DFT results

DFT (r2SCAN) gives Cr5 Fr1 S8 (No. 12) a m*_DOS (electrons) of 3.9 m0, an effective density of states at the conduction band edge at 300 K of 1.9e+20 cm^-3, an energy offset of the next same-spin conduction band of 0.08 eV, a hole mass of 2.0 m0, a m_h* (DOS) of 4.3 m0 and an effective density of states in the valence band at 300 K of 2.2e+20 cm^-3.
r²SCAN+rVV10 gives C9H7ClF3NO4S (No. 2) a m*_DOS (electrons) of 4.1 m0, an effective density of states at the conduction band edge at 300 K of 2.1e+20 cm^-3, a gap to the next-higher conduction band of 0.00 eV, a hole mass of 9.7 m0, a m_h* (DOS) of 7.6 m0 and an effective density of states in the valence band at 300 K of 5.2e+20 cm^-3.
r²SCAN+rVV10 gives RbLaSiSe4 (P21/m) a m*_DOS (electrons) of 2.0 m0, an effective density of states at the conduction band edge at 300 K of 7e+19 cm^-3, a gap to the next-higher conduction band of 0.31 eV, a hole mass of 0.66 m0, a m_h* (DOS) of 1.7 m0 and an effective density of states in the valence band at 300 K of 5.4e+19 cm^-3.
r²SCAN+U predicts that Mn1 Ni1 O4 Zn1 (No. 91) has a m*_DOS (electrons) of 1.1 m0, an effective density of states at the conduction band edge at 300 K of 3e+19 cm^-3, an energy offset of the next same-spin conduction band of 0.00 eV, an opposite-spin CB edge relative to the overall CB minimum of 0.85 eV, a hole mass of 1.9 m0 and a m_h* (DOS) of 3.2 m0.
r²SCAN+rVV10 predicts that NpCl5 (neptunium(V) chloride) (No. 87) has a m*_DOS (electrons) of 14 m0, an effective density of states at the conduction band edge at 300 K of 1.3e+21 cm^-3, an energy offset of the next same-spin conduction band of 0.11 eV, a m_h* (DOS) of 22 m0, an effective density of states in the valence band at 300 K of 2.7e+21 cm^-3 and a valence-band separation E_v1 − E_v2 within the VBM spin channel of 0.20 eV.
r²SCAN+rVV10 predicts that C26H6F10N2 (No. 2) has a m*_DOS (electrons) of 7.2 m0, an effective density of states at the conduction band edge at 300 K of 4.9e+20 cm^-3, a gap to the next-higher conduction band of 0.11 eV, a hole mass of 5.3 m0, a m_h* (DOS) of 5.9 m0 and an effective density of states in the valence band at 300 K of 3.6e+20 cm^-3.
r²SCAN+rVV10 gives Mg(HSeO3)2·4H2O (No. 15) a m*_DOS (electrons) of 6.2 m0, an effective density of states at the conduction band edge at 300 K of 3.8e+20 cm^-3, a gap to the next-higher conduction band of 0.04 eV, a hole mass of 37 m0, a m_h* (DOS) of 27 m0 and an effective density of states in the valence band at 300 K of 3.6e+21 cm^-3.
r²SCAN+U gives Al1 F6 K1 V1 (No. 74) a m*_DOS (electrons) of 0.59 m0, an effective density of states at the conduction band edge at 300 K of 1.2e+19 cm^-3, an energy offset of the next same-spin conduction band of 1.32 eV, a m_h* (DOS) of 41 m0, an effective density of states in the valence band at 300 K of 6.5e+21 cm^-3 and a valence-band separation E_v1 − E_v2 within the VBM spin channel of 0.04 eV.
DFT (r2SCAN) predicts that H1 K3 O11 S3 (No. 14) has a m*_DOS (electrons) of 0.61 m0, an effective density of states at the conduction band edge at 300 K of 1.2e+19 cm^-3, a gap to the next-higher conduction band of 0.65 eV, a hole mass of 40 m0, a m_h* (DOS) of 13 m0 and an effective density of states in the valence band at 300 K of 1.2e+21 cm^-3.
r²SCAN+rVV10 predicts that Br6 In1 Li2 Y1 (No. 146) has a m*_DOS (electrons) of 14 m0, an effective density of states at the conduction band edge at 300 K of 1.3e+21 cm^-3, a gap to the next-higher conduction band of 0.01 eV, a hole mass of 3.4 m0, a m_h* (DOS) of 6.1 m0 and an effective density of states in the valence band at 300 K of 3.8e+20 cm^-3.
r²SCAN+U+rVV10 predicts that Br6 Cr1 Sc1 (No. 163) has a m*_DOS (electrons) of 18 m0, an effective density of states at the conduction band edge at 300 K of 2e+21 cm^-3, an energy offset of the next same-spin conduction band of 0.00 eV, a hole mass of 7.2 m0, a m_h* (DOS) of 9.7 m0 and an effective density of states in the valence band at 300 K of 7.5e+20 cm^-3.
r²SCAN+rVV10 gives Bi2MnSe4 (manganese bismuth selenide) (No. 227) a m*_DOS (electrons) of 0.50 m0, an effective density of states at the conduction band edge at 300 K of 8.9e+18 cm^-3, an energy offset of the next same-spin conduction band of 0.25 eV, a hole mass of 1.2 m0, a m_h* (DOS) of 5.7 m0 and an effective density of states in the valence band at 300 K of 3.4e+20 cm^-3.
r²SCAN+U+rVV10 predicts that F6 Mn1 (No. 2) has a m*_DOS (electrons) of 8.0 m0, an effective density of states at the conduction band edge at 300 K of 5.7e+20 cm^-3, an energy offset of the next same-spin conduction band of 0.35 eV, an opposite-spin CB edge relative to the overall CB minimum of 2.13 eV, a hole mass of 5.5 m0 and a m_h* (DOS) of 3.7 m0.
r²SCAN+rVV10 predicts that Rb3CuSe2 (R-3c) has a m*_DOS (electrons) of 0.38 m0, an effective density of states at the conduction band edge at 300 K of 5.9e+18 cm^-3, a gap to the next-higher conduction band of 1.14 eV, a hole mass of 17 m0, a m_h* (DOS) of 18 m0 and an effective density of states in the valence band at 300 K of 2e+21 cm^-3.
r²SCAN+U gives F6 K1 Ni1 Sc1 (No. 74) a m*_DOS (electrons) of 6.2 m0, an effective density of states at the conduction band edge at 300 K of 3.9e+20 cm^-3, an energy offset of the next same-spin conduction band of 0.26 eV, a hole mass of 5.5 m0, a m_h* (DOS) of 15 m0 and an effective density of states in the valence band at 300 K of 1.4e+21 cm^-3.
r²SCAN+U predicts that K2UWO6 (I4/mmm) has a m*_DOS (electrons) of 6.5 m0, an effective density of states at the conduction band edge at 300 K of 4.2e+20 cm^-3, an energy offset of the next same-spin conduction band of 0.00 eV, a hole mass of 4.9 m0, a m_h* (DOS) of 12 m0 and an effective density of states in the valence band at 300 K of 1.1e+21 cm^-3.